{"formula": "BaGa2Al2 intermetallic", "sg": "I4/mmm, no. 139", "xc": "r2SCAN", "interband ε2 (3 eV)": 18, "interband ε2 (5 eV)": 5.4}
{"formula": "ErNiAl4 intermetallic", "sg": "Cmcm, no. 63", "xc": "r2SCAN", "interband ε2 (0.5 eV)": 58, "interband ε2 (0.75 eV)": 43, "interband ε2 (1 eV)": 33, "interband ε2 (1.25 eV)": 32, "interband ε2 (1.5 eV)": 32, "interband ε2 (2 eV)": 24}
{"formula": "Ru2Sn3", "sg": "P-4c2", "xc": "r2SCAN", "interband ε2 (0.5 eV)": 0.14, "interband ε2 (0.75 eV)": 0.40, "interband ε2 (1 eV)": 4.6, "interband ε2 (1.25 eV)": 23, "interband ε2 (1.5 eV)": 28, "interband ε2 (2 eV)": 20}
{"formula": "LaScGaAl intermetallic", "sg": "F-43m, no. 216", "xc": "r2SCAN", "interband ε2 (0.5 eV)": 7.1, "interband ε2 (0.75 eV)": 24, "interband ε2 (1 eV)": 34, "interband ε2 (1.25 eV)": 40, "interband ε2 (1.5 eV)": 41, "interband ε2 (2 eV)": 28}
{"formula": "barium digermanide", "sg": "P-3m1, no. 164", "xc": "r2SCAN", "interband ε2 (3 eV)": 19, "interband ε2 (5 eV)": 9.1}
{"formula": "Ti2PdGe2 (titanium palladium germanide)", "sg": "C2/m, no. 12", "xc": "r2SCAN", "interband ε2 (3 eV)": 13, "interband ε2 (5 eV)": 11}
{"formula": "Nb2PtZn3 intermetallic", "sg": "P63/mmc, no. 194", "xc": "r2SCAN", "interband ε2 (3 eV)": 14, "interband ε2 (5 eV)": 5.6}
{"formula": "Rh6Ir2Cu intermetallic", "sg": "C2/m, no. 12", "xc": "r2SCAN", "interband ε2 (0.5 eV)": 277, "interband ε2 (0.75 eV)": 192, "interband ε2 (1 eV)": 119, "interband ε2 (1.25 eV)": 76, "interband ε2 (1.5 eV)": 56, "interband ε2 (2 eV)": 33}